WTa₃C₃ [R3m] by r2SCAN -> in-plane strain for the best match to the AlN(0001) substrate without symmetry breaking 0.6 %, minimum matching area on AlN(0001) within 2% lattice mismatch 8 Å², misfit strain for the best simple symmetry-preserving match to AlN(0001) 0.6 %, lattice mismatch strain with the AlN(0001) substrate at the best simple match 0.6 %
HfTaC2 [Fd-3m] by r2SCAN -> in-plane strain for the best match to the AlN(0001) substrate without symmetry breaking 3.3 %, minimum matching area on AlN(0001) within 2% lattice mismatch 109 Å², misfit strain for the best simple symmetry-preserving match to AlN(0001) 3.3 %, lattice mismatch strain with the AlN(0001) substrate at the best simple match 3.3 %